Calculated properties

C8H11NO7 (P-1) by r²SCAN => r2SCAN band gap without spin-orbit coupling 1.97 eV
Rb3V5O14 (P31m) by r²SCAN => r2SCAN band gap without spin-orbit coupling 2.42 eV
Sr2Sb2O2Te3 (C2/m) by r²SCAN => r2SCAN band gap without spin-orbit coupling 0.38 eV
PbLuCuS3 (Cmcm) by r²SCAN => r2SCAN band gap without spin-orbit coupling 1.69 eV
Ag3TaO4 (C2/c) by r²SCAN => r2SCAN band gap without spin-orbit coupling 1.10 eV
CuScSnS3 (Cmc21) by r²SCAN => r2SCAN band gap without spin-orbit coupling 1.30 eV
K(HF)2(AsF6) (C2/m) by r²SCAN => r2SCAN band gap without spin-orbit coupling 6.71 eV
C3H3F3N4 (P21/c) by r²SCAN => r2SCAN band gap without spin-orbit coupling 4.41 eV
TlAgSeO4 (I-4) by r²SCAN => r2SCAN band gap without spin-orbit coupling 2.99 eV
CaLu2O4 (Fd-3m) by r²SCAN => r2SCAN band gap without spin-orbit coupling 4.24 eV
CsInGeCl6 (P312) by r²SCAN => r2SCAN band gap without spin-orbit coupling 3.31 eV
CdTcO4I (C2/m) by r²SCAN => r2SCAN band gap without spin-orbit coupling 1.57 eV
CaH4As2O8 (P-1) by r²SCAN => r2SCAN band gap without spin-orbit coupling 4.84 eV
BaCeS3 (Pnma) by r²SCAN => r2SCAN band gap without spin-orbit coupling 1.37 eV
Sr2CuO2Br (R-3m) by r²SCAN => r2SCAN band gap without spin-orbit coupling 2.85 eV
PtSeS (R-3m) by r²SCAN => r2SCAN band gap without spin-orbit coupling 0.74 eV